* PtPoO4 [P21/m]: r²SCAN+rVV10 heat of formation -0.8 eV per atom